Simulation summary

compound; space group; method; formation enthalpy [eV per atom]
Y2CuSi3; P-6m2; r2SCAN; -0.71
Mn2Si; P4/nmm; r2SCAN; -0.27
IrBe2; Fddd; r²SCAN+rVV10; -0.48
Mn3GeAs4; I-42m; r2SCAN; -0.17
VOF2; Cmcm; r²SCAN+U+rVV10; -2.77
SnInCo4Mn2; R-3m; r2SCAN; -0.05
ilmenite AgSbO3; -; r2SCAN; -1.13
Ti3LiO4; C2/m; r2SCAN; -2.77
AlCsSi7P2; P21/m; HSE06; -0.19
Bi3Ir2CoHf3; Imm2; r2SCAN; -0.56
LuScIr2; Fm-3m; r2SCAN; -1.04
Sc3As2S; Immm; r²SCAN+rVV10; -1.82
BeSrI4; Pnma; r²SCAN+rVV10; -1.25
GaMgSiAs3; Cc; r²SCAN+rVV10; -0.40
Ta7Cu3O19; P63/m; r²SCAN+rVV10; -2.71
Y3LiNaTe2Se3; R3m; r²SCAN+rVV10; -1.81
Ta3V5O15; P-1; r²SCAN+U; -2.83
SrB2O4; Pbcn; r2SCAN; -2.92
CdGeSe3; C222; r²SCAN+rVV10; -0.45
ordered Ba0.75Sr0.25O; R3m; HSE06; -2.57
PrCu2Ga3; P6/mmm; r2SCAN; -0.45
NiMgO2; Fd-3m; r²SCAN+U; -2.14
SnCo2Hf2Sb; P321; r2SCAN; -0.39
ordered In0.125Ga0.375Al0.5I2; P2; HSEsol; -0.65